Calculated properties

With LAK on r²SCAN geometries, we obtain for an O atom (bonded to 3 Ga; 3.75 Å from the defect) at interstitial H (charge +1; as a hydroxyl; nearest metals Ga at 2.4 Å, Ga at 2.5 Å, Ga at 2.6 Å, Ga at 2.6 Å and Ga at 2.7 Å) in Ga2O3 (amorphous) (remark: such values missed their lab check; a learned potential made the glass) a quadrupole coupling C_Q of ¹⁷O of 3.88 MHz.
With HSE06, we obtain for a Si dangling bond (backed by three Si) with B in place of the Si near the interface of HfO2 on Si(001) (0.6 Å into the Si from interface 1, the upper (001) face of Si against HfO2) (remark: one site in one model) a net spin moment (charge state -2) of 0.00 μB, a length of the B atom's shortest bond, to Si (charge state -2) of 1.984 Å and an intrinsic atomic orbital (IAO) charge of the B atom (charge state -2) of -0.87 e.
Calculations on O-site B (B_O) in rutile TiO2 (space group P42/mnm, tetragonal) (with the pure elements as reservoirs) with rev-vdW-DF2 with HSE06 band edges (remark: an unsure finite-size correction; not checked against measurements) yield a formation energy with Fermi level in mid gap of -1.94 eV and a most stable charge with Fermi level in mid gap of 5 e.
With r2SCAN, we obtain for amorphous indium gallium oxide (In:Ga = 1:5) with self-trapped holes forming a peroxide defect of charge +2 (on atoms within a few Å of an O site at the top of the valence band, originally bonded to Ga at 1.86 Å, In at 2.03 Å, In at 2.13 Å) (remark: a learned potential made the glass; not checked against measurements, and a related check on crystals missed; one site in one model) a transition level below conduction band (+2/0) of 1.65 eV and a transition level above valence band (+2/0) of 0.26 eV.